Calculated properties

* AlTiN2 [I41/amd, no. 141], migration of the S interstitial, S displacing N from its lattice site at rest, top saddle point for migration within (001), 1 N + 1 Al neighbours, N host atoms off their ideal sites: r2SCAN shortest S-N distance 1.66 Å, shortest S-Al distance 2.14 Å, distance of S from the nearest ideal N site (a vacated one) 0.26 Å